DFT results

| formula | case | method | result |
|---|---|---|---|
| gaseous InH(OtBu) | name: (tert-butoxo)hydridoindium | ωB97M-V//ωB97X-D3(BJ) | In 5p character of the excess-electron orbital in the relaxed anion 41 %; In 5s character of the excess-electron orbital in the relaxed anion 30 %; H 1s character of the excess-electron orbital in the relaxed anion 22 %; r<sub>rms</sub> (added-electron orbital, anion at its optimized geometry) 2.1 Å |
| gaseous In(SiH3)2 | name: bis(silyl)indium | ωB97M-V//ωB97X-D3(BJ) | In 5p character of the excess-electron orbital in the relaxed anion 36 %; In 5s character of the excess-electron orbital in the relaxed anion 30 %; Si 3p character of the excess-electron orbital in the relaxed anion 17 %; H 1s character of the excess-electron orbital in the relaxed anion 8 %; Si 3s character of the excess-electron orbital in the relaxed anion 4 %; proportion of the additional electron's orbital in the relaxed negative ion not described by the free atoms' occupied shells 5 % |
| gaseous InMePh | name: methyl(phenyl)indium | ωB97M-V//ωB97X-D3(BJ) | In 5p character of the excess-electron orbital in the relaxed anion 36 %; In 5s character of the excess-electron orbital in the relaxed anion 33 %; C 2p character of the excess-electron orbital in the relaxed anion 18 %; C 2s character of the excess-electron orbital in the relaxed anion 5 %; proportion of the additional electron's orbital in the relaxed negative ion not described by the free atoms' occupied shells 5 %; r<sub>rms</sub> (added-electron orbital, anion at its optimized geometry) 2.2 Å |
| gaseous In(NHMe)3 | name: tris(methylamido)indium | ωB97M-V//ωB97X-D3(BJ) | In 5p character of the excess-electron orbital in the relaxed anion 32 %; N 2p character of the excess-electron orbital in the relaxed anion 27 %; In 5s character of the excess-electron orbital in the relaxed anion 25 %; proportion of the additional electron's orbital in the relaxed negative ion not described by the free atoms' occupied shells 8 %; r<sub>rms</sub> (added-electron orbital, anion at its optimized geometry) 2.4 Å |
| gaseous InMe(nBu) | name: butyl(methyl)indium | ωB97M-V//ωB97X-D3(BJ) | In 5p character of the excess-electron orbital in the relaxed anion 38 %; In 5s character of the excess-electron orbital in the relaxed anion 29 %; C 2p character of the excess-electron orbital in the relaxed anion 20 %; H 1s character of the excess-electron orbital in the relaxed anion 4 %; C 2s character of the excess-electron orbital in the relaxed anion 4 %; proportion of the additional electron's orbital in the relaxed negative ion not described by the free atoms' occupied shells 5 % |
| gaseous InMe2(StBu) | name: (tert-butanethiolato)dimethylindium | ωB97M-V//ωB97X-D3(BJ) | In 5p character of the excess-electron orbital in the relaxed anion 42 %; In 5s character of the excess-electron orbital in the relaxed anion 23 %; C 2p character of the excess-electron orbital in the relaxed anion 11 %; S 3p character of the excess-electron orbital in the relaxed anion 8 %; H 1s character of the excess-electron orbital in the relaxed anion 4 %; proportion of the additional electron's orbital in the relaxed negative ion not described by the free atoms' occupied shells 9 % |
| gaseous InH2(OiPr) | name: dihydrido(isopropoxo)indium | ωB97M-V//ωB97X-D3(BJ) | In 5p character of the excess-electron orbital in the relaxed anion 57 %; In 5s character of the excess-electron orbital in the relaxed anion 19 %; H 1s character of the excess-electron orbital in the relaxed anion 12 %; O 2p character of the excess-electron orbital in the relaxed anion 6 %; proportion of the additional electron's orbital in the relaxed negative ion not described by the free atoms' occupied shells 5 %; r<sub>rms</sub> (added-electron orbital, anion at its optimized geometry) 2.1 Å |
| gaseous InMe2(OtBu) | name: (tert-butoxo)dimethylindium | ωB97M-V//ωB97X-D3(BJ) | In 5p character of the excess-electron orbital in the relaxed anion 42 %; In 5s character of the excess-electron orbital in the relaxed anion 23 %; C 2p character of the excess-electron orbital in the relaxed anion 12 %; O 2p character of the excess-electron orbital in the relaxed anion 5 %; H 1s character of the excess-electron orbital in the relaxed anion 4 %; proportion of the additional electron's orbital in the relaxed negative ion not described by the free atoms' occupied shells 9 % |
| gaseous InMe(OMe)2 | name: dimethoxo(methyl)indium | ωB97M-V//ωB97X-D3(BJ) | In 5p character of the excess-electron orbital in the relaxed anion 34 %; In 5s character of the excess-electron orbital in the relaxed anion 29 %; O 2p character of the excess-electron orbital in the relaxed anion 13 %; C 2p character of the excess-electron orbital in the relaxed anion 10 %; proportion of the additional electron's orbital in the relaxed negative ion not described by the free atoms' occupied shells 8 %; r<sub>rms</sub> (added-electron orbital, anion at its optimized geometry) 2.1 Å |
| gaseous InH | name: indium monohydride | ωB97M-V//ωB97X-D3(BJ) | In 5p character of the excess-electron orbital in the relaxed anion 100 %; r<sub>rms</sub> (added-electron orbital, anion at its optimized geometry) 2.9 Å |
| gaseous InH2(iPr) | name: dihydrido(isopropyl)indium | ωB97M-V//ωB97X-D3(BJ) | In 5p character of the excess-electron orbital in the relaxed anion 69 %; In 5s character of the excess-electron orbital in the relaxed anion 14 %; H 1s character of the excess-electron orbital in the relaxed anion 8 %; C 2p character of the excess-electron orbital in the relaxed anion 4 %; proportion of the additional electron's orbital in the relaxed negative ion not described by the free atoms' occupied shells 4 %; r<sub>rms</sub> (added-electron orbital, anion at its optimized geometry) 2.2 Å |
| gaseous InMe(vinyl) | name: methyl(vinyl)indium | ωB97M-V//ωB97X-D3(BJ) | In 5p character of the excess-electron orbital in the relaxed anion 35 %; In 5s character of the excess-electron orbital in the relaxed anion 33 %; C 2p character of the excess-electron orbital in the relaxed anion 18 %; H 1s character of the excess-electron orbital in the relaxed anion 5 %; C 2s character of the excess-electron orbital in the relaxed anion 4 %; proportion of the additional electron's orbital in the relaxed negative ion not described by the free atoms' occupied shells 6 % |
| gaseous InH2(SiMe3) | name: dihydrido(trimethylsilyl)indium | ωB97M-V//ωB97X-D3(BJ) | In 5p character of the excess-electron orbital in the relaxed anion 74 %; In 5s character of the excess-electron orbital in the relaxed anion 9 %; H 1s character of the excess-electron orbital in the relaxed anion 4 %; Si 3p character of the excess-electron orbital in the relaxed anion 4 %; proportion of the additional electron's orbital in the relaxed negative ion not described by the free atoms' occupied shells 4 %; r<sub>rms</sub> (added-electron orbital, anion at its optimized geometry) 2.3 Å |
| gaseous In(iPr)2 | name: diisopropylindium | ωB97M-V//ωB97X-D3(BJ) | In 5p character of the excess-electron orbital in the relaxed anion 39 %; In 5s character of the excess-electron orbital in the relaxed anion 25 %; C 2p character of the excess-electron orbital in the relaxed anion 22 %; H 1s character of the excess-electron orbital in the relaxed anion 6 %; proportion of the additional electron's orbital in the relaxed negative ion not described by the free atoms' occupied shells 5 %; r<sub>rms</sub> (added-electron orbital, anion at its optimized geometry) 2.3 Å |
| gaseous InHMeCl | name: chlorohydrido(methyl)indium | ωB97M-V//ωB97X-D3(BJ) | In 5p character of the excess-electron orbital in the relaxed anion 49 %; In 5s character of the excess-electron orbital in the relaxed anion 22 %; H 1s character of the excess-electron orbital in the relaxed anion 8 %; C 2p character of the excess-electron orbital in the relaxed anion 6 %; Cl 3p character of the excess-electron orbital in the relaxed anion 6 %; proportion of the additional electron's orbital in the relaxed negative ion not described by the free atoms' occupied shells 7 % |
| gaseous In(vinyl)3 | name: trivinylindium | ωB97M-V//ωB97X-D3(BJ) | In 5p character of the excess-electron orbital in the relaxed anion 53 %; C 2p character of the excess-electron orbital in the relaxed anion 18 %; In 5s character of the excess-electron orbital in the relaxed anion 18 %; proportion of the additional electron's orbital in the relaxed negative ion not described by the free atoms' occupied shells 6 %; r<sub>rms</sub> (added-electron orbital, anion at its optimized geometry) 2.3 Å |